Simulation summary

compound, symmetry, system, theory, remark, result
WTaSe4, P-6m2, -, rev-vdW-DF2, -, electronic DOS in a window of about ±0.4 eV centered on the Fermi energy 0.369 states/eV per atom
PtPdZr2Si4, Pm, superlattice with 1/1 periodicity, LAK, -, electronic DOS in a window of about ±0.4 eV centered on the Fermi energy 0.294 states/eV per atom
WMoGe2Si2, Cmm2, superlattice with 2/2 periodicity, GGA-PBE, -, electronic DOS in a window of about ±0.4 eV centered on the Fermi energy 0.201 states/eV per atom
ZrN, P6_3/mmc, -, GGA-PBE, -, electronic DOS in a window of about ±0.4 eV centered on the Fermi energy 0.273 states/eV per atom
ZrTiTa2W2, Pmma, 1 + 1 superlattice, GGA-PBEsol, -, electronic DOS in a window of about ±0.4 eV centered on the Fermi energy 0.732 states/eV per atom
Co2Sb2PS, Pm, -, GGA-PBEsol, -, electronic DOS in a window of about ±0.4 eV centered on the Fermi energy 0.300 states/eV per atom
WMoTi2Se2S2, P3m1, superlattice with 1/1 periodicity, r²SCAN, -, electronic DOS in a window of about ±0.4 eV centered on the Fermi energy 0.694 states/eV per atom
FeB-type HfSi, -, -, r²SCAN, -, electronic DOS in a window of about ±0.4 eV centered on the Fermi energy 0.252 states/eV per atom
ordered Ti0.5Zr0.5N, P-6m2, -, GGA-PBE, -, electronic DOS in a window of about ±0.4 eV centered on the Fermi energy 0.310 states/eV per atom
VTiSi2, Immm, -, r²SCAN, -, electronic DOS in a window of about ±0.4 eV centered on the Fermi energy 0.579 states/eV per atom
BiSnCuPd, P3m1, -, GGA-PBEsol, -, electronic DOS in a window of about ±0.4 eV centered on the Fermi energy 0.395 states/eV per atom
ordered TiSi0.5Ge0.5, Pmmm, -, GGA-PBEsol, -, electronic DOS in a window of about ±0.4 eV centered on the Fermi energy 0.668 states/eV per atom
VHfO4, I-4m2, -, r²SCAN, doubtful, electronic DOS in a window of about ±0.4 eV centered on the Fermi energy 0.428 states/eV per atom; spin polarisation in the vicinity of the Fermi level 99.76 %
TaSbNb2C2S2, Pmm2, superlattice with 1/1 periodicity, GGA-PBEsol, -, electronic DOS in a window of about ±0.4 eV centered on the Fermi energy 0.311 states/eV per atom
ordered Ta0.5Nb0.5N, Pmm2, -, GGA-PBE, -, electronic DOS in a window of about ±0.4 eV centered on the Fermi energy 0.089 states/eV per atom
Ti2Ta3Hf3, Pmma, superlattice with 2/2 periodicity, LDA, -, electronic DOS in a window of about ±0.4 eV centered on the Fermi energy 1.695 states/eV per atom